Formula & Symmetry & Case & Functional & Work function φ [eV] \\
\hline
tetragonal TaPd$_8$ & I4/mmm & (1 0 0) face & DFT (r2SCAN) & 4.68 \\
rhombohedral YNi$_6$Ge$_4$ & R$\bar{3}$m & (11$\bar{2}$6) face & DFT (r2SCAN) & 4.07 \\
Sc4Te3S2 & C2/m & (201) surface & DFT (r2SCAN) & 3.84 \\
Zr5CuSn3 & P63/mcm & (11-20) surface & DFT (r2SCAN) & 4.20 \\
orthorhombic Ta$_3$Fe$_3$AlSi$_5$ & Immm & (1 0 1) face & DFT (r2SCAN) & 3.93 \\
L10 PtZn & P4/mmm & (001) surface & DFT (r2SCAN) & 4.14 \\
rhombohedral Zr$_2$NiAl$_3$ & R$\bar{3}$m & (20$\bar{2}$5) face & DFT (r2SCAN) & 3.90 \\
monoclinic La$_2$IrGe$_2$ & C2/m & (2 0 $\bar{1}$) face & DFT (r2SCAN) & 2.27 \\